Within PBEsol on r2SCAN+rVV10 geometries, a t-HfO$_{2}$ (101) slab in vacuum (P42/nmc, 6 cation layers) (indexed on a 3.6 × 3.6 × 5.2 Å cell, bare, doped with 1 La for Hf and 1 interstitial H per 45 Å² cell, dopants in the outermost cation layer) (remark: the same calculation in r2SCAN+rVV10 missed its lab check; the doped film is only metastable; the doped film is only metastable with the dopants in the middle) is found to have a segregation energy from the film's middle (negative if favorable) of -2.805 eV per La.